Simulation summary

Formula, Symmetry, Case, Method, Remark, Specific surface energy [J m-2]
BaCdGa4O8, P-31m, (10-10) facet, r2SCAN, -, 1.23
gamma-S3O9, Pna21, (130) surface, r²SCAN+rVV10, -, 0.11
YTa3O9, P2_1/m, (102) facet, r2SCAN, -, 1.07
Hf3Co8Cu, R3m, (01-18) facet, r2SCAN, -, 2.48
ordered InAs0.75P0.25, P-43m, (100) facet, r²SCAN+rVV10, -, 0.91
Pt4Cu3Ge, I4/mmm, (001) surface, r2SCAN, -, 1.55
CsCl-type ScPt, -, (110) facet, PBEsol, -, 1.32
ordered LiTa0.25Nb0.75O3, R3, (10-11) facet, r2SCAN, -, 1.17
Cu2Ga2Se3S, C2, (101) surface, r2SCAN, -, 0.50
Ta5V, Cmmm, (151) facet, PBEsol, -, 2.76
Sr2AlSbO6, Fm-3m, (311) surface, r²SCAN+rVV10, -, 1.74
germania, I-42d, (100) facet, r2SCAN, perhaps lowered by a distortion, 0.80
VMnGa5, Cmmm, (110) facet, r2SCAN, -, 1.12
CaAg10Zn2, Fmmm, (011) facet, r2SCAN, -, 0.91
CaCu3Fe2Sb2O12, Pn-3, (110) facet, r²SCAN+U+rVV10, -, 1.71
Ga2TiO5, Cmcm, (011) surface, r²SCAN+rVV10, may be polar, 1.63